r²SCAN+rVV10 predicts that amorphous Si₃₀.₇B₈.₇O₃₃.₄N₂₇.₃ (remark: a learned potential made the glass; the cells have voids) has a harmonic heat capacity (100 K) of 0.215 J/(g K), a harmonic heat capacity (150 K) of 0.369 J/(g K), a harmonic heat capacity (200 K) of 0.508 J/(g K), a harmonic heat capacity (250 K) of 0.630 J/(g K), a harmonic heat capacity (300 K) of 0.735 J/(g K) and a harmonic heat capacity (400 K) of 0.896 J/(g K).
r²SCAN+rVV10 gives amorphous Te-Ge (21 at.% Ge, balance Te) (remark: a learned potential made the glass) a harmonic heat capacity (100 K) of 0.174 J/(g K), a harmonic heat capacity (150 K) of 0.194 J/(g K), a harmonic heat capacity (200 K) of 0.202 J/(g K), a harmonic heat capacity (250 K) of 0.207 J/(g K), a harmonic heat capacity (300 K) of 0.209 J/(g K) and a harmonic heat capacity (400 K) of 0.212 J/(g K).
r²SCAN+rVV10 predicts that amorphous aluminum zirconium tantalum oxide (Al₀.₅₆Zr₀.₃₉Ta₀.₀₅O₁.₇₄₅) (remark: a learned potential made the glass) has a harmonic heat capacity (500 K) of 0.671 J/(g K) and a harmonic heat capacity (600 K) of 0.700 J/(g K).
r²SCAN+rVV10 gives amorphous Al95La5 oxynitride with 50% N (remark: a learned potential made the glass) a harmonic heat capacity (500 K) of 0.906 J/(g K) and a harmonic heat capacity (600 K) of 0.955 J/(g K).
r²SCAN+rVV10 predicts that amorphous SiC₀.₄₉₃ (2.352 g/cm3) (remark: a learned potential made the glass) has a harmonic heat capacity (500 K) of 0.939 J/(g K) and a harmonic heat capacity (600 K) of 0.981 J/(g K).
r²SCAN+rVV10 predicts that amorphous silicon potassium sodium oxide (Si₀.₅K₀.₃Na₀.₂O₁.₂₅) (remark: a learned potential made the glass) has a harmonic heat capacity (500 K) of 0.937 J/(g K) and a harmonic heat capacity (600 K) of 0.981 J/(g K).
r²SCAN+rVV10 gives amorphous Ga66In34 oxide (remark: a learned potential made the glass) a harmonic heat capacity (500 K) of 0.510 J/(g K) and a harmonic heat capacity (600 K) of 0.527 J/(g K).
r²SCAN+rVV10 gives amorphous Si₂₆.₃La₁₅.₄O₂₃.₃N₃₅ (remark: a learned potential made the glass) a harmonic heat capacity (100 K) of 0.171 J/(g K), a harmonic heat capacity (150 K) of 0.257 J/(g K), a harmonic heat capacity (200 K) of 0.329 J/(g K), a harmonic heat capacity (250 K) of 0.388 J/(g K), a harmonic heat capacity (300 K) of 0.437 J/(g K) and a harmonic heat capacity (400 K) of 0.507 J/(g K).
r²SCAN+rVV10 gives amorphous Zr-Al-O (cation ratio Zr:Al = 84:16) (remark: a learned potential made the glass) a harmonic heat capacity (500 K) of 0.579 J/(g K) and a harmonic heat capacity (600 K) of 0.600 J/(g K).
r²SCAN+rVV10 predicts that amorphous silicon boron aluminum oxide (Si₀.₅₁B₀.₃₆Al₀.₁₃O₁.₇₅₅) (remark: a learned potential made the glass; the cells have voids) has a harmonic heat capacity (500 K) of 1.05 J/(g K) and a harmonic heat capacity (600 K) of 1.12 J/(g K).
r²SCAN+rVV10 predicts that amorphous Si₃₆.₉Sr₁.₉O₃₁.₈N₂₉.₃ (remark: a learned potential made the glass) has a harmonic heat capacity (500 K) of 0.913 J/(g K) and a harmonic heat capacity (600 K) of 0.977 J/(g K).
r²SCAN+rVV10 gives amorphous Al-Si-O (cation ratio Al:Si = 78:22) (remark: a learned potential made the glass) a harmonic heat capacity (100 K) of 0.226 J/(g K), a harmonic heat capacity (150 K) of 0.396 J/(g K), a harmonic heat capacity (200 K) of 0.547 J/(g K), a harmonic heat capacity (250 K) of 0.672 J/(g K), a harmonic heat capacity (300 K) of 0.773 J/(g K) and a harmonic heat capacity (400 K) of 0.915 J/(g K).
r²SCAN+rVV10 gives amorphous Se-Ge-Ga (20 at.% Ge and 5 at.% Ga, balance Se) (remark: a learned potential made the glass) a harmonic heat capacity (100 K) of 0.219 J/(g K), a harmonic heat capacity (150 K) of 0.264 J/(g K), a harmonic heat capacity (200 K) of 0.286 J/(g K), a harmonic heat capacity (250 K) of 0.298 J/(g K), a harmonic heat capacity (300 K) of 0.305 J/(g K) and a harmonic heat capacity (400 K) of 0.313 J/(g K).
r²SCAN+rVV10 predicts that amorphous Al93Si7 oxide (remark: a learned potential made the glass) has a harmonic heat capacity (500 K) of 1.01 J/(g K) and a harmonic heat capacity (600 K) of 1.07 J/(g K).
r2SCAN predicts that amorphous W-Co (39 at.% Co, balance W) (remark: a learned potential made the glass; some cells are partly ordered) has a harmonic heat capacity (100 K) of 0.121 J/(g K), a harmonic heat capacity (150 K) of 0.150 J/(g K), a harmonic heat capacity (200 K) of 0.163 J/(g K), a harmonic heat capacity (250 K) of 0.170 J/(g K), a harmonic heat capacity (300 K) of 0.174 J/(g K) and a harmonic heat capacity (400 K) of 0.178 J/(g K).
r²SCAN+rVV10 predicts that amorphous tantalum titanium zirconium yttrium oxide (Ta₀.₃₁Ti₀.₂₇Zr₀.₂₇Y₀.₁₅O₂.₀₈) (remark: a learned potential made the glass) has a harmonic heat capacity (100 K) of 0.162 J/(g K), a harmonic heat capacity (150 K) of 0.250 J/(g K), a harmonic heat capacity (200 K) of 0.318 J/(g K), a harmonic heat capacity (250 K) of 0.370 J/(g K), a harmonic heat capacity (300 K) of 0.407 J/(g K) and a harmonic heat capacity (400 K) of 0.456 J/(g K).
r²SCAN+rVV10 predicts that amorphous silicon lanthanum oxide (Si₀.₆₇La₀.₃₃O₁.₈₃₅) (remark: a learned potential made the glass) has a harmonic heat capacity (100 K) of 0.209 J/(g K), a harmonic heat capacity (150 K) of 0.306 J/(g K), a harmonic heat capacity (200 K) of 0.383 J/(g K), a harmonic heat capacity (250 K) of 0.445 J/(g K), a harmonic heat capacity (300 K) of 0.495 J/(g K) and a harmonic heat capacity (400 K) of 0.570 J/(g K).
r²SCAN+rVV10 gives amorphous silicon boron phosphorus oxide (Si₀.₄₄B₀.₃₇P₀.₁₉O₁.₉₁) (remark: a learned potential made the glass) a harmonic heat capacity (100 K) of 0.287 J/(g K), a harmonic heat capacity (150 K) of 0.434 J/(g K), a harmonic heat capacity (200 K) of 0.562 J/(g K), a harmonic heat capacity (250 K) of 0.673 J/(g K), a harmonic heat capacity (300 K) of 0.769 J/(g K) and a harmonic heat capacity (400 K) of 0.922 J/(g K).
r²SCAN+rVV10 predicts that amorphous Te-Ge-Sb (29 at.% Ge and 7 at.% Sb, balance Te) (remark: a learned potential made the glass) has a harmonic heat capacity (500 K) of 0.222 J/(g K) and a harmonic heat capacity (600 K) of 0.223 J/(g K).
r2SCAN gives amorphous Co-Hf-Ta (10 at.% Hf and 9 at.% Ta, balance Co) (remark: a learned potential made the glass; some cells are partly ordered) a harmonic heat capacity (500 K) of 0.297 J/(g K) and a harmonic heat capacity (600 K) of 0.299 J/(g K).
r²SCAN+rVV10 gives amorphous Nb78Ga15Si7 oxide (remark: a learned potential made the glass) a harmonic heat capacity (100 K) of 0.206 J/(g K), a harmonic heat capacity (150 K) of 0.309 J/(g K), a harmonic heat capacity (200 K) of 0.388 J/(g K), a harmonic heat capacity (250 K) of 0.448 J/(g K), a harmonic heat capacity (300 K) of 0.494 J/(g K) and a harmonic heat capacity (400 K) of 0.555 J/(g K).
r²SCAN+rVV10 gives amorphous (Zr₀.₅₄Si₀.₃₅Hf₀.₁₁)O₂ (remark: a learned potential made the glass) a harmonic heat capacity (100 K) of 0.181 J/(g K), a harmonic heat capacity (150 K) of 0.282 J/(g K), a harmonic heat capacity (200 K) of 0.362 J/(g K), a harmonic heat capacity (250 K) of 0.424 J/(g K), a harmonic heat capacity (300 K) of 0.472 J/(g K) and a harmonic heat capacity (400 K) of 0.537 J/(g K).
r²SCAN+rVV10 gives amorphous Si₂₃.₅Y₁₅.₁O₄₄.₈N₁₆.₆ (remark: a learned potential made the glass) a harmonic heat capacity (500 K) of 0.699 J/(g K) and a harmonic heat capacity (600 K) of 0.736 J/(g K).
r²SCAN+rVV10 gives amorphous Te-Ge-As (33 at.% Ge and 9 at.% As, balance Te) (remark: a learned potential made the glass) a harmonic heat capacity (100 K) of 0.186 J/(g K), a harmonic heat capacity (150 K) of 0.211 J/(g K), a harmonic heat capacity (200 K) of 0.222 J/(g K), a harmonic heat capacity (250 K) of 0.227 J/(g K), a harmonic heat capacity (300 K) of 0.231 J/(g K) and a harmonic heat capacity (400 K) of 0.234 J/(g K).